{"compound": "MoSi2-type AlAu2", "space_group": "I4/mmm", "system": "[110] axis strained uniaxially by +1.6%", "method": "DFT-LDA", "cell volume per atom [Å³/atom]": 16.0}
{"compound": "AgTeF6", "space_group": "Fm-3m", "system": "+1.6% biaxial strain in the (111) plane", "method": "vdW-DF-cx", "computed electronic band gap [eV]": 0.00}
{"compound": "LiTi2Sb3", "space_group": "P-4m2", "system": "using the Ti2ZnSb3 cell parameters", "method": "DFT (r2SCAN)", "c-axis resistivity scaling figure of merit (ρ_0λ) [10⁻¹⁶ Ω m²]": 42.91}
{"compound": "NaLaGeO4", "space_group": "P4/nmm", "method": "DFT (PBEsol)", "electron effective mass m* [m₀]": 0.34}